Calculated properties

[MACE-MPA-0 (machine-learned potential)] ZrTa4C5 (space group C2/m), neutral tantalum vacancy defect (site 2 of 2), 30-atom cell, from the pure elements: formation energy E_f = 5.17 eV
[PBE] Rh3Si2 (0001) (space group P-3m1), 5.0 Å film (remark: doubtful: it includes the strain energy of another functional's geometry): surface energy γ = 1.64 J/m^2
[PBE] SrPd2Ge2 (space group I4/mmm), neutral germanium vacancy defect, 25-atom cell, from the pure elements: formation energy E_f = 1.65 eV
[PBE] MnCoAlSi (space group F-43m): unit cell dimension a = 5.639 Å, density = 6.259 g/cm^3, average distance from each atom to its closest neighbor = 2.442 Å, average bond length from Co to its 8 closest atoms = 2.442 Å
[r2SCAN+D3(BJ)] AgInSn (11-20) (space group P3m1), 5.2 Å film (remark: doubtful): workfunction = 4.28 eV
[PBE] GeSiO4 (space group C2221), (110) surface, 10.2 Å film: electron affinity = 4.52 eV
[r²SCAN] TiSn2SiO8 (space group P3m1): ΔEf = -2.20 eV per atom
[PET-OMat-S (machine-learned potential)] InAl4Sb5 (space group Cm), neutral Al vacancy (site 3 of 4), 30-atom cell, from the pure elements: formation energy E_f = 2.43 eV
[PET-MAD-S 1.6 (machine-learned potential)] TaNb3As3P (space group P1): S-wave velocity of the polycrystalline material = 3.243 km s⁻¹, Debye characteristic temperature from elastic data = 416.3 K
[MS2] zirconium dioxide, (100) slab, about 8 Å thick, with Se for the outermost O: electron affinity = 4.56 eV
[GFN1-xTB (tight binding)] Zr3Se2S4, isolated sheet (remark: doubtful): electron band mass = 1.34 m₀
[PBEsol] ferroelectric LiTaO3 (space group R3c), neutral Ta-on-Li antisite, 40-atom cell, from the pure elements: formation energy E_f = 3.79 eV